{"compound": "monoclinic Ba3SrCa2Te6", "space_group": "C2/m", "method": "HSE06 + spin-orbit coupling", "intrinsic electron or hole concentration at 900 K [cm^-3]": 3.8e+14}